Simulation summary

According to r2SCAN+rVV10, the (001) face of tetragonal K2HgO2 (space group #139) has a specific surface energy of 0.4 J/m^2.
According to r2SCAN meta-GGA, the (100) face of triclinic PtSi29N40 (space group #1) has a specific surface energy of 2.3 J/m^2.
According to r2SCAN meta-GGA, the (100) surface of Cu2ZnSiSe2S2 (space group C2) (remark: may be polar) has a specific surface energy of 1.1 J/m^2.
At the r2SCAN+rVV10 level, the (10-11) surface of Ti2AlN (space group P63/mmc) shows a specific surface energy of 2.3 J/m^2.